## Sc2VAsO8 in I-4, +2% uniaxial strain along [001], other dimensions held
DFT-PBEsol results
average electron effective mass: 3.34 m_0

## RbTaCl6 in No. 12
rSCAN results
remark: doubtful
average electron effective mass: 1.83 m_0

## tellurium hexafluoride in No. 229, external pressure of 6 GPa
MN15-L results
average electron effective mass: 0.62 m_0

## Pb3P2Se6 in No. 147, -1% [1-100] uniaxial strain
DFT-PBEsol results
average electron effective mass: 0.38 m_0